DFT results

- Si hopping along Si³⁺-O-C(for Si³⁺) at a Si(110)/SiO2 interface, model A (across 17: Si-O-Si 143°): PET-MAD (a learned potential) ΔE of the hop -1.57 eV, Em 0.114 eV